Calculated properties

2H-aluminum nitride, yttrium–scandium complex (YAl–ScAl), charge -1, spin 1/2, about C1 symmetry, nucleus: Sc with 4 N at 2.04 to 2.11 Å, part of the defect and with the most spin by DD-PBE0 on HSE06 geometries (remark: transition-metal guests' couplings missed their lab check; the orbital term is left out, and may be large) -> Fermi contact hyperfine coupling of ⁴⁵Sc 58.5 MHz, ⁴⁵Sc dipolar hyperfine coupling constant T (A_∥ = a_iso + 2T) 33.8 MHz
GaN(0001) (0.75 ML NH2 and 0.25 ML NH3 filling the Ga top sites) + 3.8 HCl adsorbed per nm², removal of one surface atom as GaCl3(g), 1.05 nm^2 surface supercell by HSE06//r2SCAN+rVV10 (remark: not checked against measurements; a rebuilt layer, which a real surface needn't reach; an upper bound; the polar slab has an unscreened field) -> energy of removal at the most favourable site found, using surface ligands where any are needed 2.98 eV